crystal, symmetry, system, method, remark, result
perovskite cell of 8 SrTiO3 units with 4 of its strontium atoms replaced by barium, -, a single unstressed quasi-random cell, r2SCAN+rVV10, not checked against measurements, energy relative to 0.5 perovskite SrTiO3 + 0.5 perovskite BaTiO3 21.4 meV per formula unit
amorphous InGaZnO4 cooled from the melt at 270 K/ps, -, "Ga atom (neighbours O at 1.86, 1.92, 1.95, 2.01 and 2.10 Å; nearest metal Ga at 3.01 Å; 4.83 Å from the defect) at an O vacancy holding one H (charge 0; as H on metal; the missing O was bonded to 1 In, 1 Ga and 2 Zn; nearest metals Zn at 1.7 Å, In at 2.1 Å, Ga at 2.3 Å, Zn at 2.4 Å and In at 3.4 Å)", LAK on r2SCAN geometries, not checked against measurements; a learned potential made the glass; it may ionize in a larger cell; the isotropic part lacks core polarization; this form is never the stable one in HSE06, isotropic ⁶⁹Ga hyperfine coupling 87.7 MHz; principal ⁶⁹Ga hyperfine value (smallest in size) 85.7 MHz; principal ⁶⁹Ga hyperfine value (middle in size) 85.9 MHz; principal ⁶⁹Ga hyperfine value (largest in size) 91.6 MHz
(111)-oriented CaF2 surface, -, "reaction Ca* + 2 F* + 2 HCl(g) → Ca vacancy + CaCl2(g) + 2 HF(g) at a top Ca atom (originally bonded to 7 F), surface unit cell of 1.52 nm²", RPBE//r2SCAN+rVV10, r2SCAN+rVV10 missed its lab check on which materials etch, overall reaction energy per atom removed 4.42 eV
the aqueous cleavage of the Si-O bond of SiH(OH)2-OSiH3 (a cluster model of hydrogen silsesquioxane) by water (helped by H3PO4), -, "3 further explicit waters, etchant at 1 mol/L, associative path", ωB97M-V/C-PCM//B3LYP-D4, this method missed its lab check, "Gibbs energy of the reactant complex relative to the separated reactants (25 °C) 10.8 kJ/mol; Gibbs energy of the first intermediate relative to the separated reactants (adduct, 25 °C) 57.1 kJ/mol; Gibbs energy of the second intermediate relative to the separated reactants (adduct, 25 °C) 83.7 kJ/mol; Gibbs energy of the product complex relative to the separated reactants (25 °C) 33.5 kJ/mol"
palladium (Pd), "Fm-3m, cubic", "γ-line for a rigid shift of 1/6[11-2] on the (111) plane, εxx = εyy = +2%, with x and y in the plane", r2SCAN, not checked against measurements, unstable stacking fault energy (relaxed only along the normal) 263 mJ/m²; fraction of the slip at the energy's maximum (relaxed only along the normal) 0.6; greatest restoring stress (relaxed only along the normal) 4.32 GPa; fault energy after the whole slip (relaxed only along the normal) 183 mJ/m²
AlH(Me-amd)* decomposition to AlH* and Me-amd* over Al/Ir-terminated IrAl(110), -, "Me-amd: N,N'-dimethylacetamidinate", rev-vdW-DF2, -, Al-N distance in the transition state (breaking bond) 3.00 Å; magnitude of the transition state's imaginary frequency (rigid slab) 16 cm-1; net Bader charge on the adsorbate in the transition state 0.60 e; zero-point correction to the forward barrier 0.02 eV
HfZrO4, Pc, "vacancy of O next to a vacancy of Zr, polar orthorhombic phase, Hf and Zr in alternate (001) planes, charge -3, spin 1/2, on the O site with 1 Hf and 2 Zr at a mean 2.11 Å, about C1 symmetry, nucleus: O with 2 Zr at 2.09 to 2.27 Å and 2 Hf at 2.12 to 2.25 Å, 2.09 Å from the atom with the most spin", PBEsol on HSE06 geometries, -, isotropic ¹⁷O hyperfine coupling a -13.6 MHz; axial ¹⁷O hyperfine coupling b (A∥ = a + 2b) -1.95 MHz; quadrupole coupling eQVzz/h of ¹⁷O -1.19 MHz; net spin on the atom (in its Voronoi cell) 0.015 electrons
monoclinic gallium oxide, -, "phosphorus incorporated on the oxygen sublattice, charge +2, spin 1/2, on the O site with 3 Ga at a mean 1.91 Å, about C1 symmetry, nucleus: O with 4 Ga at 1.89 to 2.14 Å, 3.03 Å from the atom with the most spin", DD-PBE0 on HSE06 geometries, this charge is never the stable one, isotropic ¹⁷O hyperfine coupling a -19.2 MHz; axial ¹⁷O hyperfine coupling b (A∥ = a + 2b) -6.75 MHz; quadrupole coupling eQVzz/h of ¹⁷O -2.59 MHz; net spin on the atom (in its Voronoi cell) 0.043 electrons